DFT results

We ran SevenNet-0 (machine-learned potential) on In<sub>3</sub>Tl<sub>2</sub>AlSb<sub>6</sub> [C222, no. 21] and found that its formation enthalpy is -0.06 eV per atom.

We ran r2SCAN meta-GGA on PdBi<sub>2</sub>S<sub>6</sub> [C2/m, no. 12] (remark: doubtful: it includes the strain energy of another functional's geometry) and found that its formation enthalpy is -0.24 eV per atom.

We ran PET-MAD-S 1.6+D3(BJ) (machine-learned potential) on Sc<sub>2</sub>GaAl<sub>3</sub>N<sub>6</sub> [Cm, no. 8] and found that its formation enthalpy is -1.53 eV per atom.

When Hf<sub>2</sub>SnGeO<sub>8</sub> [Cm, no. 8] is calculated with DFT (PBEsol), the formation enthalpy is -2.60 eV per atom.

When TiWSi4 [F222] is calculated with r2SCAN meta-GGA, the formation enthalpy is -0.40 eV per atom.

We ran r2SCAN meta-GGA on VSnS<sub>4</sub> [Cmmm, no. 65] (remark: doubtful: it includes the strain energy of another functional's geometry) and found that its formation enthalpy is -0.59 eV per atom.

When Mg<sub>3</sub>Sc [P6<sub>3</sub>/mmc, no. 194] is calculated with LAK (remark: doubtful: it includes the strain energy of another functional's geometry), the formation enthalpy is 0.25 eV per atom.

We ran DFT (PBEsol) on TaNb<sub>3</sub>Si<sub>3</sub>Ge [Pm, no. 6] (remark: doubtful: the cells may differ in a second way, such as a distortion that only some of them made, so their differences needn't come from the stated change) and found that its formation enthalpy is -0.39 eV per atom.

When MnZnO<sub>2</sub> [Pmc2<sub>1</sub>, no. 26] is calculated with optB88-vdW, the formation enthalpy is -1.63 eV per atom.

When HfTa<sub>3</sub>NbC<sub>5</sub> [I4mm, no. 107] is calculated with BLYP (remark: doubtful: it includes the strain energy of another functional's geometry), the formation enthalpy is -0.74 eV per atom.

We ran SevenNet-0 (machine-learned potential) on FeCoPtNi [P2/m, no. 10] and found that its formation enthalpy is -0.04 eV per atom.

We ran DFT (PBE) on TaZrN<sub>2</sub> [P4/mmm, no. 123] (remark: doubtful: it includes the strain energy of another functional's geometry) and found that its formation enthalpy is -1.28 eV per atom.